At the PET-OMAD-S (machine-learned potential) level, Sc₂ZrGa₂ (P4/mbm, no. 127) shows a lowest Γ-point phonon frequency excluding acoustic modes (imaginary reported as negative) of 85.85 1/cm.

At the GGA-PBEsol level, substitutional Ti on the Ru site (Ti_{Ru}) in CsCl-type RuAl (1 of 16 replaced) shows a D(E) averaged from about 0.4 eV below to about 0.4 eV above EF of 0.667 states/eV per atom.

At the MACE-MPA-0 (machine-learned potential) level, FeCo₅Pd₂ (P3m1, no. 156) shows a bulk modulus B of 172 GPa.

At the r²SCAN+SOC level, TiPd₂In(101̄0) surface (P6₃/mmc, no. 194) (7.6-Å-thick slab) shows a work function Φ of 4.4 eV.

According to GGA-PBEsol, RbInP(010) surface (C2/m, no. 12) (6.2-Å-thick slab) has a specific surface energy of 0.5 J m⁻².

At the r²SCAN level, substitutional Si on the Bi site (Si_{Bi}) (site 2 of 2) in Sr₂Bi₂O₅ (Pnma, no. 62) (1 of 8 replaced) shows a net spin magnetic moment per cell of 1 μ_B and a maximum atom-resolved spin moment of 0.084 μ_B.

According to GGA-PBEsol, Mn₂Co₃Si (Cmmm, no. 65) has a formation energy of -0.3 eV per atom.

At the HSEsol level, substitutional Ru on the Pt site (Ru_{Pt}) in Pt₂B (P6₃/mmc, no. 194) (1 of 16 replaced) shows a D(E) averaged from about 0.4 eV below to about 0.4 eV above EF of 0.367 states/eV per atom.

According to r²SCAN, Se substituting for Br in Cs2MoBr6 (Fm-3m) (1 in 24) has a D(E) averaged from about 0.4 eV below to about 0.4 eV above EF of 0.257 states/eV per atom, a spin polarisation of the electronic states near the Fermi level of 98.56 %, a net spin magnetic moment per cell of 7 μ_B and a maximum atom-resolved spin moment of 1.633 μ_B.

According to BLYP, Zr₂InAl(100) surface (I4̄m2, no. 119) (8.3-Å-thick slab) has a D(E) averaged from about 0.2 eV below to about 0.2 eV above EF of 0.839 states/eV per atom.

According to PET-OMat-S (machine-learned potential), Sc₂CoSiGe (C2/m, no. 12) has a bulk modulus B of 113 GPa.

At the r²SCAN level, V₃Zn₂N(001) surface (P4₁32, no. 213) (8.1-Å-thick slab) shows an avg. NN distance rNN of 2.098 Å, a film thickness t from the outermost nuclear positions of 7.310 Å and a minimum interatomic distance of 1.804 Å.